GdRh2S (space group Cmcm) was studied in the learned potential PET-OMATPES, where its energy of the lowest competing structure found relative to the crystal (both relaxed with a machine-learned potential only) equals -68 meV per atom. IrZnGa (space group Fdd2) was studied in the learned potential PET-MAD, where its energy of the lowest competing structure found relative to the crystal (both relaxed with a machine-learned potential only) equals 9 meV per atom. Within the learned potential PET-OMATPES, Eu2O5 (space group No. 164) is found to have an energy of the lowest competing structure found relative to the crystal (both relaxed with a machine-learned potential only) of -322 meV per atom. Within the learned potential PET-MAD, Al2LiTi (space group No. 123) is found to have an energy of the lowest competing structure found relative to the crystal (both relaxed with a machine-learned potential only) of 17 meV per atom.